compound; symmetry; functional; result; measured
Zn2AlIn2MnS8; C2/m; DFT-r2SCAN; "density ρ 4.174 g/cm^3; average nearest-neighbor distance ⟨dNN⟩ 2.398 angstrom; unit-cell parameter a 12.59 angstrom; cell length b 7.373 angstrom; unit-cell parameter c 7.307 angstrom; angle β between the conventional lattice vectors a and c 124.9 °"; -
Si3GeO8; P21212; DFT-HSE06; "density ρ 2.584 g/cm^3; average nearest-neighbor distance ⟨dNN⟩ 1.621 angstrom; unit-cell parameter a 7.093 angstrom; cell length b 7.165 angstrom; unit-cell parameter c 7.203 angstrom; average bond length from Si to its 4 closest atoms 1.612 angstrom"; -
Au4In4SnBi3; Pm; DFT-r2SCAN; "density ρ 10.57 g/cm^3; average nearest-neighbor distance ⟨dNN⟩ 2.810 angstrom; unit-cell parameter a 7.897 angstrom; cell length b 4.527 angstrom; unit-cell parameter c 9.182 angstrom; angle β between the conventional lattice vectors a and c 107.5 °"; -
Te6As7P; Pm; rev-vdW-DF2; "density ρ 6.133 g/cm^3; average nearest-neighbor distance ⟨dNN⟩ 2.739 angstrom; unit-cell parameter a 6.922 angstrom; cell length b 4.009 angstrom; unit-cell parameter c 13.10 angstrom; angle β between the conventional lattice vectors a and c 100.4 °"; -
AgCuIn2Te4; I-42m; DFT-r2SCAN; "density ρ 5.897 g/cm^3; average nearest-neighbor distance ⟨dNN⟩ 2.667 angstrom; unit-cell parameter a 6.368 angstrom; unit-cell parameter c 12.66 angstrom; average bond length from In to its 4 closest atoms 2.831 angstrom"; -
SeO2; P41212; DFT-PBEsol; "density ρ 4.361 g/cm^3; average nearest-neighbor distance ⟨dNN⟩ 1.697 angstrom; unit-cell parameter a 4.921 angstrom; unit-cell parameter c 6.977 angstrom; average bond length from Se to its 4 closest atoms 1.915 angstrom"; SeO2 (downeyite, P42/mbc): density = 4.161 g/cm³ (X-ray)
Sc2Hf3Zr3N8; Fmmm; DFT-r2SCAN; "density ρ 8.990 g/cm^3; average nearest-neighbor distance ⟨dNN⟩ 2.254 angstrom; unit-cell parameter a 9.072 angstrom; cell length b 9.074 angstrom; unit-cell parameter c 9.075 angstrom; average bond length from Zr to its 6 closest atoms 2.281 angstrom"; -
Zr2AgAuZn4; Amm2; DFT-r2SCAN; "density ρ 9.167 g/cm^3; average nearest-neighbor distance ⟨dNN⟩ 2.731 angstrom; average bond length from Au to its 12 closest atoms 2.889 angstrom; average bond length from Ag to its 12 closest atoms 2.885 angstrom"; -